Computed values

crystal; space group; theory; result
tetragonal Pd12Bi3Sb; P4/mmm, tetragonal; DFT-r2SCAN; "plasma frequency 4.04 eV; root-mean-square Fermi velocity 3.30 ×10⁵ m/s; resistivity–mean free path product (ρλ) 11.9 ×10⁻¹⁶ Ω m²; min. plasma freq. 3.77 eV; maximum plasma frequency 4.17 eV; figure of merit ρλ along the optimal transport axis 11.1 ×10⁻¹⁶ Ω m²"
La5Rh2Ge5; C2/m; DFT-r2SCAN; "plasma frequency 2.29 eV; root-mean-square Fermi velocity 3.30 ×10⁵ m/s; resistivity–mean free path product (ρλ) 33.5 ×10⁻¹⁶ Ω m²; min. plasma freq. 1.65 eV; maximum plasma frequency 2.88 eV; figure of merit ρλ along the optimal transport axis 22.5 ×10⁻¹⁶ Ω m²"
orthorhombic ordered Zr0.75Ti0.25; Cmcm, orthorhombic; DFT-r2SCAN; "plasma frequency 3.09 eV; root-mean-square Fermi velocity 3.28 ×10⁵ m/s; resistivity–mean free path product (ρλ) 17.7 ×10⁻¹⁶ Ω m²; min. plasma freq. 2.67 eV; maximum plasma frequency 3.40 eV; figure of merit ρλ along the optimal transport axis 13.8 ×10⁻¹⁶ Ω m²"
tetragonal Sr2Bi; I4/mmm, tetragonal; r²SCAN+rVV10; "plasma frequency 0.96 eV; root-mean-square Fermi velocity 2.20 ×10⁵ m/s; resistivity–mean free path product (ρλ) 128 ×10⁻¹⁶ Ω m²; min. plasma freq. 0.42 eV; maximum plasma frequency 1.14 eV; figure of merit ρλ along the optimal transport axis 94.1 ×10⁻¹⁶ Ω m²"
Ba3GaSn2O9; P-3m1; DFT-r2SCAN; "plasma frequency 1.28 eV; root-mean-square Fermi velocity 1.49 ×10⁵ m/s; resistivity–mean free path product (ρλ) 48.8 ×10⁻¹⁶ Ω m²; min. plasma freq. 1.08 eV; maximum plasma frequency 1.37 eV; figure of merit ρλ along the optimal transport axis 43.1 ×10⁻¹⁶ Ω m²"
tetragonal YPdAl6; P4/mmm, tetragonal; DFT-r2SCAN; "plasma frequency 4.23 eV; root-mean-square Fermi velocity 8.29 ×10⁵ m/s; resistivity–mean free path product (ρλ) 23.9 ×10⁻¹⁶ Ω m²; min. plasma freq. 4.12 eV; maximum plasma frequency 4.29 eV; figure of merit ρλ along the optimal transport axis 23.6 ×10⁻¹⁶ Ω m²"
TiVMoIr; F-43m; DFT-r2SCAN; "plasma frequency 2.88 eV; root-mean-square Fermi velocity 4.22 ×10⁵ m/s; resistivity–mean free path product (ρλ) 26.9 ×10⁻¹⁶ Ω m²"
monoclinic CaMg5Sn6; C2/m, monoclinic; DFT-r2SCAN; "plasma frequency 5.09 eV; root-mean-square Fermi velocity 9.73 ×10⁵ m/s; resistivity–mean free path product (ρλ) 19.8 ×10⁻¹⁶ Ω m²; min. plasma freq. 2.09 eV; maximum plasma frequency 6.38 eV; figure of merit ρλ along the optimal transport axis 12.7 ×10⁻¹⁶ Ω m²"
trigonal CuTaNbS4; P3m1, trigonal; r²SCAN+rVV10; "plasma frequency 2.48 eV; root-mean-square Fermi velocity 3.59 ×10⁵ m/s; resistivity–mean free path product (ρλ) 29.7 ×10⁻¹⁶ Ω m²; min. plasma freq. 0.42 eV; maximum plasma frequency 3.02 eV; figure of merit ρλ along the optimal transport axis 20.0 ×10⁻¹⁶ Ω m²"
monoclinic LaCeRu2Sn2; Cm, monoclinic; DFT-r2SCAN; "plasma frequency 2.24 eV; root-mean-square Fermi velocity 3.12 ×10⁵ m/s; resistivity–mean free path product (ρλ) 32.1 ×10⁻¹⁶ Ω m²; min. plasma freq. 1.37 eV; maximum plasma frequency 2.57 eV; figure of merit ρλ along the optimal transport axis 24.6 ×10⁻¹⁶ Ω m²"
Ti6WFe5; Immm; DFT-r2SCAN; "plasma frequency 4.30 eV; root-mean-square Fermi velocity 3.70 ×10⁵ m/s; resistivity–mean free path product (ρλ) 10.9 ×10⁻¹⁶ Ω m²; min. plasma freq. 4.04 eV; maximum plasma frequency 4.45 eV; figure of merit ρλ along the optimal transport axis 10.4 ×10⁻¹⁶ Ω m²"
SrPt2GaSi; P4/nmm; DFT-r2SCAN; "plasma frequency 4.23 eV; root-mean-square Fermi velocity 4.78 ×10⁵ m/s; resistivity–mean free path product (ρλ) 14.9 ×10⁻¹⁶ Ω m²; min. plasma freq. 3.11 eV; maximum plasma frequency 4.69 eV; figure of merit ρλ along the optimal transport axis 11.8 ×10⁻¹⁶ Ω m²"
tetragonal Sr2CuIO6; I4/m, tetragonal; DFT-r2SCAN; "plasma frequency 1.30 eV; root-mean-square Fermi velocity 3.00 ×10⁵ m/s; resistivity–mean free path product (ρλ) 101 ×10⁻¹⁶ Ω m²; min. plasma freq. 1.23 eV; maximum plasma frequency 1.34 eV; figure of merit ρλ along the optimal transport axis 85.6 ×10⁻¹⁶ Ω m²"
CaIrZn3; Cmcm; DFT-r2SCAN; "plasma frequency 3.82 eV; root-mean-square Fermi velocity 4.48 ×10⁵ m/s; resistivity–mean free path product (ρλ) 16.6 ×10⁻¹⁶ Ω m²; min. plasma freq. 3.73 eV; maximum plasma frequency 3.92 eV; figure of merit ρλ along the optimal transport axis 16.3 ×10⁻¹⁶ Ω m²"
orthorhombic Ca2Ni3Cu4; Fmmm, orthorhombic; DFT-r2SCAN; "plasma frequency 3.78 eV; root-mean-square Fermi velocity 4.23 ×10⁵ m/s; resistivity–mean free path product (ρλ) 15.2 ×10⁻¹⁶ Ω m²; min. plasma freq. 3.68 eV; maximum plasma frequency 3.94 eV; figure of merit ρλ along the optimal transport axis 13.5 ×10⁻¹⁶ Ω m²"
monoclinic Mg8Ag2Sn; C2/m, monoclinic; DFT-r2SCAN; "plasma frequency 5.21 eV; root-mean-square Fermi velocity 8.30 ×10⁵ m/s; resistivity–mean free path product (ρλ) 16.1 ×10⁻¹⁶ Ω m²; min. plasma freq. 4.83 eV; maximum plasma frequency 5.87 eV; figure of merit ρλ along the optimal transport axis 12.8 ×10⁻¹⁶ Ω m²"